Calculated properties

formula	system	functional	remark	mean net atomic charge (Bader) of added H with 1 Si neighbors [e]	mean H-Si bond length for added H bonded to 1 Si [Å]
β-Si3N4(10-10) after adsorption of 9.1 hydrogen atoms per nm² on the clean surface	surface area of 1.32 nm² per cell	r²SCAN+rVV10	a rebuilt layer, which a real surface needn't reach	-0.72	1.484